DFT results

According to r²SCAN, vacancy-mediated migration of W in NbB2 (P6/mmm) (substitutional on the Nb site, paired with V_Nb) has a Bader charge of W (at the transition state) of 0.89 e, a magnetic moment of W (at the transition state) of 0 μB, a relaxation volume (at the transition state) of 1.6 Å³, a shortest W-B distance (at the transition state) of 2.26 Å and a shortest W-Nb distance (at the transition state) of 2.59 Å.
According to r2SCAN on r2SCAN+rVV10 geometries, a surface W atom (bonded to 10 W, and to W of the adsorbate; level with the adsorbate-free surface's top heavy atom; one of 2 alike) beside the adsorbed product of the step WF4* → WF3* + F* (earlier: WF6 dissociates at its bond to F, then the fragment gives F to the face) on bare W(110) slab (coverage 0.88 × 10¹⁴ cm⁻²) (remark: the product may have lower forms) has a Bader charge of W (ground state) of 0.01 e and a Bader charge of W (with the core hole, counting its charge) of -0.64 e.
According to r²SCAN, an extra W atom in amorphous Ru50Ti50 (relaxed from the largest voids, mean over sites) (remark: a learned potential made the glass) has a Bader charge of W (at rest) of -0.13 e, a Bader volume of W (at rest) of 18.1 Å³, a magnetic moment of W (at rest) of 0 μB and a distance from W to its nearest atom (at rest) of 2.46 Å.
At the r2SCAN on r2SCAN+rVV10 geometries level, a W atom (bonded to 6 F, and to O of the surface) of intact adsorbed WF6 on hydroxylated MgO(111), with 13.1 bridging OH per nm² (coverage 1.09 per nm²) (remark: at best metastable, as a reacted form is lower; a bond of the surface opens) shows a Bader charge of W (ground state) of 3.34 e.
According to r²SCAN, vacancy-mediated migration of W in ZrC (Fm-3m) (substitutional on the Zr site, paired with V_Zr) has a Bader charge of W (at the transition state) of 1.64 e, a magnetic moment of W (at the transition state) of 0 μB, a relaxation volume (at the transition state) of 6.4 Å³ and a shortest W-C distance (at the transition state) of 1.94 Å.
At the r²SCAN level, tungsten interstitial in amorphous Zr2Al2O7 (defect charge +4, energetically preferred site of each cell, arithmetic mean over cells) (remark: a learned potential made the glass) shows a Bader charge of W of 2.47 e and a net spin moment of 1 μB.